| crystal | symmetry | system | theory | remark | result |
|---|---|---|---|---|---|
| rhombohedral K4BeP2 | R-3m | Ge dopant on a P site, 1 of 14 replaced | EV93 | - | M_tot per cell 1 μ_B; largest atomic spin magnetic moment 0.236 μ_B |
| tetragonal Rb2MnF5 | P4/mmm | Mg dopant on a Mn site, 1 of 4 replaced | DFT-r2SCAN | doubtful: the moment doesn't fit the electron count, so bands are partly filled on this k-mesh | M_tot per cell 3.37 μ_B; largest atomic spin magnetic moment 3.399 μ_B |
| orthorhombic MgSiN2 | Pna21 | Mn dopant on a Mg site, 1 of 8 replaced | DFT-PBEsol | - | M_tot per cell 5 μ_B; largest atomic spin magnetic moment 3.949 μ_B |
| orthorhombic CoN2O2I | Pnma | neutral N-site vacancy (site 2 of 2), 48-atom supercell | r2SCAN+D3(BJ) | - | M_tot per cell 1 μ_B; largest atomic spin magnetic moment 1.126 μ_B |
| ZnGeO3 ilmenite | - | W dopant on a Zn site, 1 of 8 replaced | DFT-PBEsol | doubtful: the moment doesn't fit the electron count, so bands are partly filled on this k-mesh | M_tot per cell 2.963 μ_B; largest atomic spin magnetic moment 1.525 μ_B |
| orthorhombic SrAl2Se2Te2 | Cccm | neutral Sr-site vacancy, 28-atom supercell | DFT (LDA) | doubtful: the moment doesn't fit the electron count, so bands are partly filled on this k-mesh | M_tot per cell 0.618 μ_B; largest atomic spin magnetic moment 0.073 μ_B |
| scheelite-type LuVO4 | I41/a | La substituting for V, 12.5% La | DD-RSH-CAM | - | M_tot per cell 2 μ_B |
| orthorhombic Zr2TiGeO8 | Cmm2 | N dopant on an O site (site 1 of 4), 1 of 16 replaced | WC | - | M_tot per cell 1 μ_B; largest atomic spin magnetic moment 0.711 μ_B |
| monoclinic BaWO4 | P21/m | N dopant on an O site (site 2 of 3), 1 of 16 replaced | revTPSS | - | M_tot per cell 1 μ_B; largest atomic spin magnetic moment 0.456 μ_B |
| InAl3N4 | Amm2 | neutral Al vacancy (site 2 of 2), 32-atom cell | r2SCAN+D3(BJ)-ATM | - | M_tot per cell 3 μ_B; largest atomic spin magnetic moment 0.619 μ_B |
| CrAuSe4 | P2/m | neutral Au vacancy, 24-atom cell | DFT-HSE06 | doubtful | M_tot per cell 0.000 μ_B; largest atomic spin magnetic moment 3.174 μ_B |
| trigonal CsCu3O2 | P-3m1 | Pt dopant on a Cu site, dopant: Pt, 11.1% | DFT-PBEsol | doubtful: the moment doesn't fit the electron count, so bands are partly filled on this k-mesh | M_tot per cell 0.587 μ_B; largest atomic spin magnetic moment 0.158 μ_B |
| chalcopyrite CuAlS2 | - | Pt dopant on an Al site, 1 of 8 replaced | DFT-PBEsol | doubtful: the moment doesn't fit the electron count, so bands are partly filled on this k-mesh | M_tot per cell 1.538 μ_B; largest atomic spin magnetic moment 0.405 μ_B |
| SnClBr | Pnma | neutral Br vacancy, 24-atom cell | DFT-r2SCAN | - | M_tot per cell 1 μ_B; largest atomic spin magnetic moment 0.142 μ_B |
| O1-NiO2 | - | Br dopant on an O site, dopant: Br, 8.33% | rev-vdW-DF2 | - | M_tot per cell 1 μ_B; largest atomic spin magnetic moment 0.194 μ_B |
| monoclinic Cd4Hg3Te7 | C2 | vanadium dopant on a Cd site (site 3 of 4), 1 of 8 replaced | DFT-r2SCAN | - | M_tot per cell 2.944 μ_B; largest atomic spin magnetic moment 2.616 μ_B |